Computed values

Formula  Space group  Functional  Remark  Result
La11Zn4Al9  Cmmm  DFT (r2SCAN)  -  avg. Bader vol. (La) 25.1 Å3; avg. Bader vol. (Zn) 23.1 Å3; avg. Bader vol. (Al) 28.8 Å3
Pd4Zn3In2  C2/m  DFT (r2SCAN)  metallic, and in good metals electrons carry most of the heat  ratio of bulk modulus to shear modulus 4.21; vl 4.19 km/s; sound velocity vT (shear mode) 1.78 km/s; average acoustic velocity 2.01 km/s; Debye temperature (ΘD) 240 K; amorphous limit of the lattice thermal conductivity 0.69 W/m·K
Fe3Sn2Ge  P6/mmm  r2SCAN+SOC  -  μ₀M_spin 0.81 T
Ca2ScZn3  Cmmm  DFT (r2SCAN)  -  reflectance trough wavelength 550 nm; R_min at the reflectivity dip 46 %
triclinic TmWO4Cl  P-1  DFT (r2SCAN)  -  electron effective mass along a direction 22° from [1−1−1] 1.2 mₑ; electron effective mass along a direction 23° from [1−11] 1.8 mₑ; electron effective mass in a direction tilted 25 degrees from the a axis 2.5 mₑ
tetragonal MnRh2Ir5  I4/mmm  DFT (r2SCAN)  -  colour parameter L* 89; CIE a* 0.00; colour coordinate b* 2; colour coordinate C* (CIELAB) 2
BaAgBiSe3  P21/m  r2SCAN+rVV10  -  elastic tensor component C46 -1.6 GPa
Li4OsO5  I4/m  r2SCAN shifted to the HSE06 gap  -  calculated energy difference ΔE (absorption onset minus band gap) 0.15 eV; direct absorption onset at α = 10 μm⁻¹ 1.88 eV; direct absorption coefficient at 589 nm 11 per μm; η_max of an ideal 0.5 μm thick solar cell (direct transitions only) 23.4 %
monoclinic YNi3Zn9  C2/m  DFT (r2SCAN)  -  elastic tensor component C11 199 GPa; elastic tensor component C12 72.0 GPa; elastic tensor component C13 76.2 GPa; elastic tensor component C22 167 GPa; elastic tensor component C23 110 GPa; elastic tensor component C33 167 GPa
rhombohedral GeSbTe3  R3m  r2SCAN+rVV10  -  density of states at the Fermi energy including spin-orbit interaction 0.53 per eV per atom
orthorhombic Ag2GeSbS4  Pmn2_1  hybrid DFT (HSE06)  -  calculated band gap with SOC 0.00 eV
orthorhombic BaPb3Te4  Cmmm  r2SCAN+rVV10  -  EFG Vzz (Ba) -0.98 ×10²¹ V/m²; η of the EFG at Ba 0.17; magnitude of e²qQ/h at the Ba site 5.58 MHz; highest zero-field quadrupole resonance frequency of the Ba nuclei 2.80 MHz
orthorhombic SrNp2F11  Ibam  r2SCAN+U  -  closest Np–F contact distance 2.12 Å; closest Sr–F contact distance 2.49 Å
monoclinic C4HCl2NO2  P2_1/c  r2SCAN+rVV10  -  electron band mass 3.20 mₑ
tetragonal Ti2WRu  P4/mmm  DFT (r2SCAN)  -  closest Ti–Ru contact distance 2.67 Å; closest Ti–W contact distance 2.73 Å
tetragonal Ti2CoPt9  P4/mmm  DFT (r2SCAN)  -  abs(m_spin) on Co (SOC) 2.39 μ_B